First-principles data

formula, method, remark, valence-band edge of the film above that of the substrate [eV], conduction-band edge of the film above that of the substrate [eV]
cubic SiGe (110) covered by tetragonal SrMoO4 (001), r2SCAN+rVV10 with HSE06 band edges, -, -4.13, 0.04
orthorhombic InBr (111) covered by cubic ZrO2 (111), r2SCAN+rVV10 with HSE06 band edges, -, -3.17, 0.52
tetragonal Sr4P2O (001) covered by trigonal Ge2As2Te5 (0001), r2SCAN+rVV10 with HSE06 band edges, -, 0.30, -1.15
cubic BeSe (100) covered by tetragonal Ga2AsP (001) [zincblende (100)], r2SCAN+rVV10 with HSE06 band edges, -, 0.34, -1.24
Fm-3m HfO2(110) on I-42d CuAlTe2(110), r2SCAN+rVV10 with HSE06 band edges, -, -3.33, -0.01
"cubic InAs (110) covered by chalcopyrite CuAlTe2 (110), coincidence cell 3", r2SCAN+rVV10 with HSE06 band edges, this method missed its lab check, -0.11, 1.71
monoclinic Gd3BiO3 (20-1) covered by cubic CeO2 (111), r2SCAN+rVV10 with HSE06 band edges, 4f levels left out, -3.30, -0.44
tetragonal ZnF2 (110) covered by SiC (110) (F-43m), r2SCAN+rVV10 with HSE06 band edges, -, 3.96, 0.03